Calculated properties

We ran MACE-MPA-0 (machine-learned potential) on WReO6 (P4/mmm) and found that its energy relative to the P4/mbm ordering is 5.162 meV per atom.